First-principles data

PbZnS2 [R3m], on the lattice of PbCdS2
functional: HSE06@PBE
calculated lowest direct bandgap: 2.421 eV

wurtzite aluminum monophosphide [#186], +3% uniaxial strain parallel to [1-100]
functional: HSE06@PBE
calculated lowest direct bandgap: 2.797 eV
measured: unstrained AlP (zincblende, F-43m): smallest direct gap = 3.63 eV (at zone centre, extrapolated to 0 K)

HfZrSiGeO8 [#119], +1.5% uniaxial strain parallel to [110]
functional: PBE
calculated lowest direct bandgap: 4.693 eV

BaCaSn2O6 [#6]
functional: r²SCAN
calculated lowest direct bandgap: 2.176 eV

titanium orthosilicate [#65]
functional: PBE0
calculated lowest direct bandgap: 3.410 eV

Ag2Li2OI2 [#139]
functional: PBEsol
calculated lowest direct bandgap: 2.042 eV

Si2GeO6 [#21], -1% (010) biaxial strain
functional: PBEsol
calculated lowest direct bandgap: 4.735 eV

Li2TaNbO6 [#148], uniaxial ε_[11-20] = +1%, ε⊥ = 0
functional: HSE06@PBE
calculated lowest direct bandgap: 4.890 eV

ordered MgS0.2Te0.8 [#160]
functional: PBEsol0
calculated lowest direct bandgap: 3.283 eV

MgZn5Se3Te3 [#156], shear strain of +3.38% between the [11-20] and [0001] directions
functional: HSE06@PBE
calculated lowest direct bandgap: 1.534 eV

GeSi5 [#12], uniaxial ε_[010] = +2%, ε⊥ = 0
functional: PBEsol
calculated lowest direct bandgap: 0.596 eV

ScY3O6 [R3], on the lattice of ScIn3O6
functional: PBEsol0
calculated lowest direct bandgap: 7.370 eV

Ga3PAs2 [Imm2]
functional: HSE06
calculated lowest direct bandgap: 2.112 eV

Mg2ZnO3 [#164], +1.2% (0001) biaxial strain
functional: GW (G₀W₀@PBE)
calculated lowest direct bandgap: 5.498 eV

ordered Zn0.2Hg0.8S [#119]
functional: B3LYP
calculated lowest direct bandgap: 1.022 eV

CuPt-ordered GaP0.5As0.5 [#160], -1.5% uniaxial strain parallel to [0001]
functional: HSE06@PBE
calculated lowest direct bandgap: 1.520 eV
measured: GaP0.5As0.5 (alloy, F-43m): smallest direct gap = 2.04 eV (polycrystal, 1e+17 carriers per cm³, 300 K, electroreflectance)